Formula  Case  Theory  Remark  ΔEB(Co 2p3/2) relative to the substrate line [eV]
bare Co(0001)  surface Co atom (bonded to 9 Co, and to Mo of the adsorbate; 0.2 Å below the adsorbate-free surface's top heavy atom) beside reacted MoCl5 (split into Cl4Mo (on Co) and Cl (on Co)), coverage 1.19 per nm²  PBEsol ΔSCF on r2SCAN+rVV10 geometries  its lab check passed, but had no case like this; other products may be lower; about the mean of a spin-split line  0.25